{"compound": "F-43m ScNiSb(110) with a Fm-3m LaTe(100) overlayer", "method": "r2SCAN+rVV10", "remark": "this method failed a lab check: work of separation", "work of separation [J/m²]": 1.24}
{"compound": "Pm-3m K₃AuO(110) with a R-3m Sb₂Te₃(0001) overlayer", "method": "r2SCAN+rVV10", "work of separation [J/m²]": 0.32, "shortest distance across [Å]": 3.38, "interface dipole [eV]": 2.27}
{"compound": "Fd-3m LiZn(100) on I-42m Ag2BaGeS4(001)", "method": "r2SCAN+rVV10", "remark": "this method failed a lab check: work of separation", "work of separation [J/m²]": 0.90}
{"compound": "F-43m SiGe(110) with a Pnma GeSe(001) overlayer", "method": "r2SCAN+rVV10", "work of separation [J/m²]": 1.18, "shortest distance across [Å]": 2.34, "interface dipole [eV]": -0.58}
{"compound": "R-3m Sb₂Te₃(0001) with a P4₂/nmc ZrO₂(101) overlayer", "method": "r2SCAN+rVV10", "work of separation [J/m²]": 0.38, "shortest distance across [Å]": 2.97, "interface dipole [eV]": 0.25}
{"compound": "C2/m Sc₂Si₂O₇(110) with a P-6m2 MoP(10-10) overlayer", "method": "r2SCAN+rVV10", "remark": "this method failed a lab check: work of separation", "work of separation [J/m²]": 0.41}
{"compound": "R-3c LaAlO₃(10-14) with a Pnma SrTa₂O₆(100) overlayer", "method": "r2SCAN+rVV10", "work of separation [J/m²]": 3.14, "shortest distance across [Å]": 1.93, "interface dipole [eV]": -0.70}
{"compound": "Pnma ScAlO₃(110) with a R-3c InF₃(0001) overlayer", "method": "r2SCAN+rVV10", "work of separation [J/m²]": 1.74, "shortest distance across [Å]": 1.84, "interface dipole [eV]": 1.49}